DFT results

HSE06 with spin-orbit coupling where it matters, averaged at 300 K, over all directions run on CaAl2Si2-type BaCd₂As₂ finished: average effective mass of holes with the HSE06 hybrid functional = 0.33 m₀
HSE06 with spin-orbit coupling where it matters, averaged at 300 K, over all directions run on Cd3ZnSe4 (P-43m) finished: average effective mass of holes with the HSE06 hybrid functional = 0.76 m₀
HSE06 with spin-orbit coupling where it matters, averaged at 300 K, over all directions run on monoclinic Tl₂Hg₃Te₄ (C2/c) finished: average effective mass of holes with the HSE06 hybrid functional = 0.41 m₀
HSE06 with spin-orbit coupling where it matters, averaged at 300 K, over all directions run on tetragonal SrCuSeF (P4/nmm) finished: average effective mass of holes with the HSE06 hybrid functional = 0.95 m₀
HSE06 with spin-orbit coupling where it matters, averaged at 300 K, over all directions run on tetragonal ordered Ga₀.₅Al₀.₅P (P-4m2) finished: average effective mass of holes with the HSE06 hybrid functional = 0.59 m₀
HSE06 with spin-orbit coupling where it matters, averaged at 300 K, over all directions run on Cu2GeTeS2 (Imm2) finished: average effective mass of holes with the HSE06 hybrid functional = 0.43 m₀
HSE06 with spin-orbit coupling where it matters, averaged at 300 K, over all directions run on cubic ordered Ga₀.₂₅Al₀.₇₅As (P-43m) finished: average effective mass of holes with the HSE06 hybrid functional = 0.52 m₀
HSE06 with spin-orbit coupling where it matters, averaged at 300 K, over all directions run on trigonal Mg₂Al₂Se₅ (P-3m1), carriers: holes finished: average effective mass of holes with the HSE06 hybrid functional = 0.90 m₀